Computed values

When Zr₃InC₂Sb (R3m, #160) is calculated with DFT (PBEsol), the heat of formation is -0.74 eV/atom.